r2SCAN gives a (01-15)-oriented surface of TiVO3 (R-3) a γ_surf of 1.5 J m⁻².